formula, symmetry, case, theory, remark, result
Al-substituted polar orthorhombic ZrO₂ with Al on 12.5% of cation sites and 3.12% of the O sites vacant to compensate it, -, "(111) film at +2% biaxial strain, one quasi-random Zr28Al4O62 cell, uniform polarization reversal through the tetragonal structure", r²SCAN+rVV10, not checked against measurements; the polar phase is strongly distorted; the tetragonal structure is distorted; the reversed state isn't stable, barrier height to the tetragonal (t) phase 7.4 meV per formula unit
intact N₂ molecule in the interstitial space of amorphous In–Ga–Zn oxide (In/Ga/Zn = 1/1/2), -, mean over sites beside voids, HISS, a learned potential made the glass; not checked against measurements; a lower hop is often missed; one hop doesn't show how mobile it is, lowest single-hop migration barrier of N₂ in charge state 0 2.04 eV
tantalum nitride (TaN), P6̄m2, "Cd diffusing by the vacancy mechanism, on Ta's site, paired with a vacancy of Ta", DFT (r2SCAN), -, QTAIM charge of Cd in the ground-state configuration 0.87 e; Cd magnetic moment in the lowest-energy configuration 0.05 Bohr magnetons; defect relaxation volume in the ground state -0.8 Å^3; shortest Cd–N interatomic distance in the most stable configuration 2.30 Å; shortest Cd–Ta interatomic distance in the most stable configuration 2.81 Å
CH₃C(O)CHC(CH₂)O* → CH₃C(O)CHCCH₂* + O* on Si-terminated IrSi(011) (b < a < c) with 15.3 Si nm⁻² preadsorbed, -, 1.57 nm² cell, harmonic transition-state theory on rev-vdW-DF2, "this method missed its lab check on clean surfaces' barriers; the surface itself rearranges; an adsorbed state may be short-lived; the barrier may be too high, as the path starts above the reactants' lowest state; the layer is metastable", lg(k_fwd/s⁻¹) at 200 °C 1.9; lg(k_fwd/s⁻¹) at 300 °C 4.0; lg(k_fwd/s⁻¹) at 400 °C 5.4